{"compound": "wurtzite zinc(II) oxide", "system": "N–Na complex (N_O–Na_Zn), -1 charge state, C_3v configuration", "method": "HSE06 at r²SCAN's lattice", "average distance between the defect N atom and 3 neighboring Zn atoms [angstrom]": 1.929}